Simulation summary

Mg2CdZnS4 (space group R3m), P substituting for S (next to 1 Mg and 3 Zn), 1 in 16 by PET-OMat-S (machine-learned potential) → substitution energy 2.2 eV
Ga5AlSb6 (space group P1), substitutional Si impurity at the Ga site (site 5 of 5), 1 of 10 replaced by PET-OMat-S (machine-learned potential) → substitution energy 1.0 eV
GeSi2N4 (space group Pm), substitutional S impurity at the N site (site 4 of 8), 1 of 16 replaced by GGA-PBEsol (remark: doubtful: it includes the strain energy of another functional's geometry) → substitution energy 4.4 eV
In (space group I-43m), Sn substituting for In (site 1 of 4), 1 in 29 by DFT-LDA (remark: doubtful: it includes the strain energy of another functional's geometry) → substitution energy 0.1 eV
Sn2GeSiO8 (space group Cmm2), substitutional Bi impurity at the Sn site (site 2 of 2), 1 of 4 replaced by GGA-PBE → substitution energy 2.9 eV
Ba2SrTi3O9 (space group P3m1), substitutional Fe impurity at the Ti site (site 3 of 3), 1 of 6 replaced by GGA-PBE → substitution energy 6.6 eV
Ga3AlN3P (space group P3m1), substitutional Hg impurity at the Ga site (site 3 of 3), 1 of 12 replaced by GGA-PBEsol → substitution energy 2.1 eV
SrSi2 (space group P4132), substitutional Ga impurity at the Si site, 1 of 16 replaced by PET-OMAD-S (machine-learned potential) → substitution energy -0.1 eV
rhombohedral LaAlO3 (space group R-3c), substitutional Sr impurity at the La site, 1 of 8 replaced by PET-OMAD-S (machine-learned potential) → substitution energy -0.4 eV
Al4TeSeS2 (space group P3m1), substitutional P impurity at the S site (site 1 of 2), 1 of 8 replaced by PBE+D4 (remark: doubtful: it includes the strain energy of another functional's geometry) → substitution energy 1.9 eV
Si (space group Ia-3), Al on a lattice site, 1 of 32 replaced by AM05 (remark: doubtful: it includes the strain energy of another functional's geometry) → substitution energy 0.6 eV
ScGaAl2N4 (space group Pm), C substituting for N (next to 3 Al and 1 Sc), under +3% of biaxial strain in the (010) plane ({11-20} on the underlying hexagonal axes), 1 in 16 by optB88-vdW (remark: doubtful: it includes the strain energy of another functional's geometry) → substitution energy 4.0 eV
Ge7Si (space group P3m1), P substituting for Si, 1 in 4 by SCAN (remark: doubtful: it includes the strain energy of another functional's geometry) → substitution energy 0.4 eV
1T-HfS2, substitutional Cl impurity at the S site, -3% biaxial strain in the (0001) plane, 1/18 doping by MACE-MPA-0+D3(BJ) (machine-learned potential) → substitution energy -0.7 eV
HfZrGeTiO8 (space group I-4), Bi substituting for Hf, 1 in 4 by GGA-PBE (remark: doubtful: it includes the strain energy of another functional's geometry) → substitution energy 8.2 eV
Mo3NbS4Se4 (space group P3m1), I substituting for Se (site 1 of 4), 1 in 12 by PBE+D3(BJ) → substitution energy 0.8 eV